Simulation summary

Compound  Symmetry  System  Functional  Remark  Result
B4 zinc oxide  -  aluminum–vacancy complex (Al_Zn–Va_Zn), charge -1, atom: O with 3 Zn at 1.88 to 1.89 Å, 2.2 Å from the defect  r2SCAN ΔSCF  such values missed their lab check  core-level O 1s binding-energy shift (relative to the perfect crystal) -1.51 eV; initial-state part of the O 1s shift (relative to the perfect crystal) -1.56 eV; final-state (screening) part of the O 1s shift (relative to the perfect crystal) 0.05 eV
a-InGaZnO4  -  O atom (neighbours Ga at 1.85 Å (which has 4 O), Ga at 1.89 Å (4 O), In at 2.15 Å (6 O); 2.51 Å from the defect) at an O vacancy (charge +2; the missing O was bonded to 2 Ga and 1 Zn; nearest metals Zn at 1.6 Å, Ga at 2.3 Å, Ga at 2.3 Å, Ga at 2.6 Å and Ga at 3.2 Å)  r2SCAN ΔSCF  not checked against measurements; a learned potential made the glass; without the cell's charged background, about 0.2 eV higher per unit of positive charge  core-level O 1s binding-energy shift (relative to its element's mean in the defect-free film) 0.75 eV
HfO2/SiO2/Si(001)  -  O atom (bonded to 3 Hf at 2.08 to 2.16 Å; 4.3 Å into the amorphous HfO2 from the SiO2/HfO2 interface nearest the channel's upper face) in a stack  PBEsol ΔSCF on HSE06 geometries  atoms' shifts narrowly missed their lab check; one small model of the interface; a final state kept from drawing electrons into an empty level; includes this model's interface dipole  core-level O 1s binding-energy shift (relative to the mean line inside the amorphous SiO2 on the channel's upper face) -1.58 eV; initial-state part of the O 1s shift (relative to the mean line inside the amorphous SiO2 on the channel's upper face) -0.25 eV; final-state (screening) part of the O 1s shift (relative to the mean line inside the amorphous SiO2 on the channel's upper face) -1.33 eV
a-InZnO (In:Zn = 1:1)  -  O atom (neighbours In at 2.14 Å (which has 6 O), In at 2.16 Å (6 O), In at 2.17 Å (6 O); 3.02 Å from the defect) at interstitial H (charge -1; as H on metal; nearest metals Zn at 1.7 Å, In at 1.8 Å, In at 3.1 Å, Zn at 3.1 Å and In at 3.3 Å)  LAK ΔSCF on r2SCAN geometries  not checked against measurements; a learned potential made the glass; usually not the lowest form at this charge; includes a lasting rearrangement of the glass; without the cell's charged background, about 0.2 eV higher per unit of positive charge  core-level O 1s binding-energy shift (relative to its element's mean in the defect-free film) -0.82 eV
F/a-Al2O3 at 7.2 F atoms nm⁻²  -  O atom (bonded to H and C; donating an H bond to F) of intact adsorbed acetylacetone (enol), coverage 0.90 per nm²  r2SCAN ΔSCF on r2SCAN+rVV10 geometries  not checked against measurements; one small patch, and a learned potential made the glass; the surface is metastable, as it has a lower form  core-level O 1s binding-energy shift (relative to O bonded to H and C in gaseous Hacac) 1.13 eV; initial-state part of the O 1s shift (relative to O bonded to H and C in gaseous Hacac) 1.91 eV; final-state (screening) part of the O 1s shift (relative to O bonded to H and C in gaseous Hacac) -0.78 eV
clean W(110) surface  -  O atom (bonded to Ru, and to 3 W of the surface; one of 3 alike) of intact adsorbed RuO4, coverage 0.88 per nm²  PBEsol ΔSCF on r2SCAN+rVV10 geometries  not checked against measurements; partly dissociated, with a bond stretched by over 18%; at best metastable, as a reacted form is lower  core-level O 1s binding-energy shift (relative to O bonded to Ru in gaseous RuO4, after adding the adsorbate-free surface's work function) -3.08 eV
a-InGaO (In:Ga = 3:1)  -  O atom (neighbours In at 2.18 Å (which has 5 O), In at 2.20 Å (6 O), In at 2.22 Å (5 O), In at 2.40 Å (6 O); 2.4 Å from the defect) at an O vacancy holding one H (charge +1; as H on metal; the missing O was bonded to 4 In; nearest metals In at 2.0 Å, In at 2.4 Å, In at 2.5 Å, In at 2.6 Å and In at 3.2 Å)  r2SCAN ΔSCF  not checked against measurements; a learned potential made the glass; without the cell's charged background, about 0.2 eV higher per unit of positive charge  core-level O 1s binding-energy shift (relative to its element's mean in the defect-free film) -0.12 eV
Al2SiO5 on (0001)-oriented GaN  -  O atom (bonded to 4 Al at 1.89 to 2.01 Å; 4.7 Å into the amorphous Al2SiO5 from the interface at the N face (000-1) of GaN) in a stack  r2SCAN ΔSCF on HSE06 geometries  atoms' shifts narrowly missed their lab check; one small model of the interface  core-level O 1s binding-energy shift (relative to the mean line inside the amorphous Al2SiO5) 1.40 eV
amorphous La2O3 on amorphous SiO2  -  O atom (bonded to 2 Si at 1.64 to 1.66 Å and 1 La at 2.78 Å; 0.5 Å into the amorphous SiO2 from the interface) in a stack  r2SCAN ΔSCF on HSE06 geometries  atoms' shifts narrowly missed their lab check; one small model of the interface; includes this model's interface dipole  core-level O 1s binding-energy shift (relative to the mean line inside the amorphous La2O3) 3.64 eV
Si(100)-2×1 surface saturated with H–Si–Si–OH dimers, all oriented the same way within a row  -  O atom (in MoO2; bonded to Mo; one of 2 alike) of the adsorbed product of the step O-H* + O-MoO2Cl* → (O)2MoO2* + HCl (earlier: MoO2Cl2 binds at O-H and loses Cl as HCl), coverage 0.85 per nm²  HSE06 ΔSCF on r2SCAN+rVV10 geometries  not checked against measurements; the product may have lower forms; less sure, as electrons probably drifted into a level that the hole pulls down  core-level O 1s binding-energy shift (relative to O bonded to Mo in gaseous MoO2Cl2) -3.17 eV
amorphous 5:1:3 indium-gallium-zinc oxide  -  O atom (neighbours In at 2.03 Å (which has 6 O), In at 2.08 Å (6 O), Zn at 2.11 Å (5 O), In at 2.27 Å (6 O)), defect-free, quenched sample 2  LAK ΔSCF on r2SCAN geometries  not checked against measurements; a learned potential made the glass  core-level O 1s binding-energy shift (relative to its element's mean in the defect-free film) 0.05 eV
cubic diamond (carbon)  -  arsenic–oxygen complex (As_C–O_C), charge +1, atom: O with 2 C at 1.42 Å and 1 As at 1.77 Å, part of the defect  r2SCAN ΔSCF  such values missed their lab check  core-level O 1s binding-energy shift (relative to interstitial O at charge 0) 2.27 eV; initial-state part of the O 1s shift (relative to interstitial O at charge 0) 3.23 eV; final-state (screening) part of the O 1s shift (relative to interstitial O at charge 0) -0.96 eV
HfO2 on (110)-oriented GaAs  -  O atom (bonded to 2 Hf at 1.93 to 1.94 Å with an angle of 144°; 2.6 Å into the amorphous HfO2 from the interface) in a stack  PBEsol ΔSCF on HSE06 geometries  atoms' shifts narrowly missed their lab check; one small model of the interface  core-level O 1s binding-energy shift (relative to the mean line inside the amorphous HfO2) -0.77 eV; initial-state part of the O 1s shift (relative to the mean line inside the amorphous HfO2) -0.67 eV; final-state (screening) part of the O 1s shift (relative to the mean line inside the amorphous HfO2) -0.10 eV
bare Ru(0001)  -  O atom (in C9H10O3Ru; bonded to C, and to Ru of the surface) of reacted tricarbonyl(2,3-dimethylbutadiene)ruthenium (split into C8H10O2Ru (on Ru) and CO (on Ru)), coverage 0.99 per nm²  r2SCAN ΔSCF on r2SCAN+rVV10 geometries  not checked against measurements; other products may be lower  core-level O 1s binding-energy shift (relative to O bonded to C in gaseous Ru(dmbd)(CO)3, after adding the adsorbate-free surface's work function) -3.50 eV; initial-state part of the O 1s shift (relative to O bonded to C in gaseous Ru(dmbd)(CO)3, after adding the adsorbate-free surface's work function) -0.32 eV; final-state (screening) part of the O 1s shift (relative to O bonded to C in gaseous Ru(dmbd)(CO)3, after adding the adsorbate-free surface's work function) -3.18 eV
W(110)/m-HfO2(010)/W(110) stack with 5.6 extra O atoms per nm²  -  O atom (bonded to 1 Hf at 2.11 Å and 3 W at 2.12 to 2.18 Å; 2.8 Å from the defect's centre; 1.2 Å outside the electrode's outer plane) at a W vacancy (in the electrode's outer plane) in a stack  PBEsol ΔSCF on r2SCAN geometries  atoms' shifts narrowly missed their lab check; one small model of the interface; the shift's zero is unsure by a few tenths of an eV  core-level O 1s binding-energy shift (relative to the mean line 3 to 5.5 Å from the metal in the monoclinic HfO2(010) without the defect) 0.86 eV; initial-state part of the O 1s shift (relative to the mean line 3 to 5.5 Å from the metal in the monoclinic HfO2(010) without the defect) 1.51 eV; final-state (screening) part of the O 1s shift (relative to the mean line 3 to 5.5 Å from the metal in the monoclinic HfO2(010) without the defect) -0.65 eV
amorphous 3:1:2 indium-gallium-zinc oxide  -  O atom (neighbours Zn at 1.94 Å (which has 5 O), In at 2.12 Å (5 O), In at 2.31 Å (6 O), In at 2.33 Å (6 O)), defect-free, quenched sample 1  LAK ΔSCF on r2SCAN geometries  not checked against measurements; a learned potential made the glass  core-level O 1s binding-energy shift (relative to its element's mean in the defect-free film) 0.21 eV
nitrided SiO2 on Si0.75Ge0.25(110) strained to Si  -  O atom (bonded to 2 Si at 1.62 to 1.66 Å with an angle of 135°; 0.2 Å into the amorphous SiO2 from the interface) in a stack  PBEsol ΔSCF on HSE06 geometries  atoms' shifts narrowly missed their lab check; one small model of the interface  core-level O 1s binding-energy shift (relative to the mean line inside the amorphous SiO2) -1.01 eV; initial-state part of the O 1s shift (relative to the mean line inside the amorphous SiO2) 0.11 eV; final-state (screening) part of the O 1s shift (relative to the mean line inside the amorphous SiO2) -1.12 eV
4H-SiC  P63mc  B on C's site next to O on C's site, 4H polytype, charge -1, on the C site with 4 Si at 1.89 Å, atom: O with 2 Si at 1.67 Å, part of the defect  r2SCAN ΔSCF  such values missed their lab check  core-level O 1s binding-energy shift (relative to O on C's site at charge +2) -3.23 eV; initial-state part of the O 1s shift (relative to O on C's site at charge +2) -3.80 eV; final-state (screening) part of the O 1s shift (relative to O on C's site at charge +2) 0.57 eV
hydroxylated monoclinic HfO2(-111), with 2.3 terminal OH and 2.3 bridging OH per nm²  -  O atom (bonded to C and Si, and to Hf of the surface) of intact adsorbed SiMe3(OMe), coverage 0.76 per nm²  r2SCAN ΔSCF on r2SCAN+rVV10 geometries  not checked against measurements; at best metastable, as a reacted form is lower  core-level O 1s binding-energy shift (relative to O bonded to C and Si in gaseous SiMe3(OMe)) 0.55 eV; initial-state part of the O 1s shift (relative to O bonded to C and Si in gaseous SiMe3(OMe)) 2.04 eV; final-state (screening) part of the O 1s shift (relative to O bonded to C and Si in gaseous SiMe3(OMe)) -1.49 eV
a-InGaO (In:Ga = 1:2)  -  O atom (of those within 4 Å) whose 1s level changes most at an O vacancy (charge +2)  LAK ΔSCF on r2SCAN geometries  not checked against measurements; a learned potential made the glass; without the cell's charged background, about 0.2 eV higher per unit of positive charge; some sites include a lasting rearrangement of the glass  core-level O 1s binding-energy shift (relative to its element's mean in the defect-free film, mean over 8 sites) 0.48 eV; core-level O 1s binding-energy shift (relative to its element's mean in the defect-free film, lowest of 8 sites) -0.51 eV; core-level O 1s binding-energy shift (relative to its element's mean in the defect-free film, highest of 8 sites) 1.14 eV; core-level O 1s binding-energy shift (relative to its element's mean in the defect-free film, mean over the 3 sites where it's bonded to 2 In and 2 Ga) 0.47 eV; core-level O 1s binding-energy shift (relative to its element's mean in the defect-free film, mean over the 3 sites where it's bonded to 1 In and 2 Ga) 0.60 eV
HfO2 on In2O3 (both amorphous)  -  O atom (bonded to 3 Hf at 1.99 to 2.14 Å; 5.3 Å into the amorphous HfO2 from the interface) in a stack  PBEsol ΔSCF on HSE06 geometries  atoms' shifts narrowly missed their lab check; one small model of the interface; includes this model's interface dipole  core-level O 1s binding-energy shift (relative to the mean line inside the amorphous In2O3) 0.48 eV; initial-state part of the O 1s shift (relative to the mean line inside the amorphous In2O3) -0.03 eV; final-state (screening) part of the O 1s shift (relative to the mean line inside the amorphous In2O3) 0.51 eV
cubic yttrium oxide  -  oxygen–oxygen complex (O_i–O_i), charge 0, atom: O with 1 O at 1.47 Å and 3 Y at 2.22 to 2.42 Å, part of the defect  r2SCAN ΔSCF  such values missed their lab check  core-level O 1s binding-energy shift (relative to the perfect crystal) 2.88 eV; initial-state part of the O 1s shift (relative to the perfect crystal) 2.59 eV; final-state (screening) part of the O 1s shift (relative to the perfect crystal) 0.29 eV
amorphous Ga-Zn oxide (Ga:Zn = 1:2)  -  O atom (of a hydroxyl; neighbours Zn at 1.93 Å (which has 4 O), Zn at 2.01 Å (4 O); H at 0.970 Å; 0.97 Å from the defect) at interstitial H (charge +1; as a hydroxyl; nearest metals Zn at 2.5 Å, Zn at 2.7 Å, Zn at 2.8 Å, Ga at 2.8 Å and Ga at 3.1 Å)  LAK ΔSCF on r2SCAN geometries  a learned potential made the glass; includes a lasting rearrangement of the glass; without the cell's charged background, about 0.2 eV higher per unit of positive charge  core-level O 1s binding-energy shift (relative to its element's mean in the defect-free film) 0.73 eV
bixbyite In2O3  Ia-3  Na on In's site, charge -2, on the In site with 6 O at 2.18 Å, atom: O with 3 In at 2.07 to 2.16 Å and 1 Na at 2.34 Å, 2.3 Å from the defect  PBEsol ΔSCF on r2SCAN geometries  such values missed their lab check  core-level O 1s binding-energy shift (relative to the perfect crystal) -1.20 eV